Calculations on ordered Hf0.5Zr0.25Ti0.25N [Pmmm] with HSE12s yield an elastic Debye temperature of 619.7 K.